Crystal; Symmetry; Case; Theory; Remark; Result
monoclinic HfO2; -; nearest-neighbor V_O–Y_Hf pair, 3-fold Hf-coordinated O site, mean distance 2.08 Å, total magnetic moment 0 μB for q = +1 and 1 μB for q = 0, metastable configuration for q = 0; HISS; "the host also self-traps holes; such values missed their lab check"; "E_em for hole capture at q = 0 (vertical, if radiative) 3.16 eV; vertical excitation energy from the VBM to the defect level, initial charge state +1 5.95 eV"
ordered Hf0.5Zr0.5O2; Pc, No. 7; C_O, Hf2Zr2-coordinated O site (⟨d⟩ 2.19 Å), then after e⁻ capture a Hf2Zr2-coordinated O site (⟨d⟩ 2.19 Å), net magnetization 0 μB at charge +4, 1 μB at charge +3, charge +3 in a metastable form; HISS; "it has rearranged away from the named sites; such values missed their lab check"; "vertical emission energy for radiative capture of an electron by the defect in charge state +4 0.34 eV; vertical photoionization energy for electron emission from charge state +3 2.96 eV"